First-principles data

rev-vdW-DF2 predicts that Mo(C6H6)(CO)3 adsorbed on Mo(110) precovered with 1.7 C6H6 per nm² (1.75 nm² cell) (remark: this method missed its lab check on clean surfaces) has an energy of adsorption (negative = exothermic) of -5.40 eV. r2SCAN+rVV10//rev-vdW-DF2 gives NO adsorbed on Ru(0001) precovered with 1.3 hfac per nm² (1.59 nm² cell, hfac: hexafluoroacetylacetonate) (remark: the same calculation in rev-vdW-DF2 missed its lab check on clean surfaces) an energy of adsorption (negative = exothermic) of -2.94 eV.